First-principles data

PBEsol predicts that Li2NbO6Ta in R3, No. 146 (+2.4% uniaxial deformation along [11-20], cell otherwise fixed) has a CBM effective mass of 0.98 m₀.